Computed values

Compound & Space group & Functional & Computed minimum direct energy gap [eV] \\
\hline
ZrHfO$_{4}$ & P2$_{1}$/c & PBE & 3.663 \\